Computed values

At the DFT (r2SCAN) level, UPtAs (P63mc) shows a density of 13.35 g cm⁻³, an energy relative to competing phases of 13 meV atom⁻¹, an E_coh of 5.67 eV per atom and a total DOS at the Fermi energy of 0.53 per eV per atom.
At the DFT (r2SCAN) level, K₂Be₂MnS₄ (C2/c, no. 15) shows a density of 2.54 g cm⁻³, an energy relative to competing phases of 15 meV atom⁻¹ and an E_coh of 4.00 eV per atom.
At the DFT (r2SCAN) level, CaPt₂O₄ (I4₁/a, no. 88) shows a density of 9.47 g cm⁻³, an energy relative to competing phases of 25 meV atom⁻¹, an E_coh of 4.96 eV per atom and a total DOS at the Fermi energy of 0.44 per eV per atom.
According to r2SCAN+D4, La3SbSe6 (Pm) has a density of 4.89 g cm⁻³ and an energy relative to competing phases of 115 meV atom⁻¹.